## MnP-type NiSi in Pnma, orthorhombic, -0.5% uniaxial strain along [010]
PBEsol results
mean density of states in a window of roughly ±0.2 eV centred on EF: 0.245 states/eV per atom
strain energy: 0.075 meV/atom
axial stress under uniaxial loading (tensile positive): -0.587 GPa

## As₂PPd₄SbSr₂ in P4mm, tetragonal, +0.8% biaxial strain in the (100) plane
PET-MAD-S 1.6 (machine-learned potential) results
volume per atom: 20.5 Å³ per atom

## L12 MgAg3 in Pm-3m
CHGNet 0.3.0 (machine-learned potential) results
vL (polycrystal): 3.080 km/s
polycrystalline transverse sound velocity: 1.309 km/s
ΘD (elastic): 167.7 K

## potassium silver iodide KAg₂I₃ in Cmcm, orthorhombic
SevenNet-0 (machine-learned potential) results
enthalpy of formation: -0.78 eV per atom